low-density amorphous InGaZnO4 (4.75 g/cm³), Zn atom (bonded to 4 O; 2.79 Å from the defect) at interstitial H (charge +1; as a hydroxyl; nearest metals Zn at 2.5 Å, In at 2.6 Å, Ga at 2.6 Å, Zn at 2.6 Å and Zn at 2.8 Å) | HSE06 on r²SCAN geometries (remark: such values missed their lab check; a learned potential made the glass; includes a lasting rearrangement of the glass; the sign means little, as η is near 1) | quadrupole coupling C_Q of ⁶⁷Zn: -35.9 MHz